| formula | symmetry | case | functional | remark | ionisation energy [eV] | expt. |
|---|---|---|---|---|---|---|
| InMnI3 | C2/m | (001) surface, 10.6 Å film | HSE12 | not the ground state | 6.4 | - |
| Hf4ZrS8Te2 | - | neutral Zr-on-Hf antisite (5-fold site) in a sheet, 30-atom cell | r²SCAN | - | 5.4 | - |
| LiMnIrO6 | P312 | (11-20) surface, 7.5 Å film | r²SCAN | doubtful | 6.8 | - |
| Zn6S5Se | P31m | (10-10) surface, 5.7 Å film | r²SCAN+SOC | - | 6.3 | - |
| Mg2HfO4 | C2/m | (100) surface, 10.6 Å film | PBEsol | - | 6.3 | - |
| monoclinic Ge5Si | #11 | (010) slab, 4.0 Å film, hydrogen-capped | r²SCAN | - | 5.1 | - |
| tetragonal RbLi2F3 | #139 | (100) slab, 7.7 Å film | optPBE-vdW | - | 7.0 | - |
| CoO8Cl2 | - | 2D slab | r²SCAN | - | 7.7 | - |
| trigonal CaMg5As4 | #164 | (11-20) slab, 4.3 Å film | HSE06 | - | 4.9 | - |
| orthorhombic SnSi3 | #59 | (100) slab, 6.0 Å film, hydrogen-capped | MS-B86bl | - | 4.9 | - |
| YCuO3 | Pbcm | (010) surface, 6.1 Å film | SCAN+rVV10 | - | 5.7 | - |
| monoclinic HfVSnS6 | #8 | 2D slab, 1 layer | r²SCAN+rVV10 | - | 6.4 | - |
| orthorhombic InGaPSb | #25 | (100) slab, 14.7 Å film | rev-vdW-DF2 | - | 4.5 | - |
| Cd2STe | R3m | (11-20) surface, 6.5 Å film | r²SCAN | - | 5.7 | - |
| monoclinic silicon (Si) | #12 | (110) slab, 10.8 Å film, hydrogen-capped | HISS | - | 6.0 | - |
| CmCl3 | P63/m | (10-10) surface, 6.4 Å film | HSE12 | - | 8.8 | - |
| hexagonal molybdenum ditelluride (MoTe2) | #186 | 2D slab, 3 layers | rVV10 | doubtful | 4.9 | MoTe2 (P63/mmc): ionisation energy = 4.9 eV ((0001) face, photoemission) |
| In2AsSb | Pmc21 | (110) surface, 11.6 Å film | r²SCAN | - | 4.9 | - |
| rhenium ditelluride (ReTe2) | - | V_Te⁰ (site 2 of 4) in a sheet, 36-atom cell | LDA | doubtful | 4.6 | - |
| BaSrPBr | R3m | (11-20) surface, 9.0 Å film | LDA | - | 3.5 | - |
| tetragonal MgSnSb2 | #122 | (110) slab, 4.6 Å film | HISS | - | 5.7 | - |
| monoclinic gadolinium disulfide (GdS2) | #14 | (001) slab, 15.5 Å film | HSE06 | - | 5.4 | - |
| CaSb2F12 | C2 | sheet, 2 layers | rVV10 | - | 10.7 | - |
| monoclinic CsAuSe3 | #15 | (001) slab, 10.6 Å film | PBEsol | - | 4.9 | - |